Simulation summary

Formula; Space group; System; Theory; Magnetic moment [μB/atom]
double perovskite strontium ferromolybdate; I4/m; (1 0 0) face, 8.3 Å thick film; GGA-PBEsol; 0.40
B19 AuTi martensite; -; (1 0 0) face, 4.6 Å thick film; PBEsol+SOC; 0.68
Co5Pt2; C2/m; (100) surface, 8.0 Å film; GGA-PBEsol; 1.43
CoCu2O2Se2Sr2; I4/mmm; (1 0 0) face, 5.8 Å thick film; r2SCAN meta-GGA; 0.32